First-principles data

## Pt2Cu5Ni in I4/mmm, +1% biaxial strain in the (100) plane
r2SCAN results
remark: without LO-TO splitting
top zone-centre optical mode: 254 1/cm